mBEEF run on FePtSc2 in P4/mmm, (1 1 0) facet, thickness t = 11.2 Å finished: vacuum work function = 3.71 eV
HSE run on Cl3Rb in P-1, (1 0 0) facet, thickness t = 16.5 Å finished: surface formation energy = 0.06 J/m²
r²SCAN run on C2HfSc3Sn2 in P3m1, (11-20) facet, thickness t = 5.0 Å finished: surface formation energy = 1.78 J/m²
rVV10 run on Pb2Se4Sn in Cm finished: volume per atom = 30.2 Å^3/atom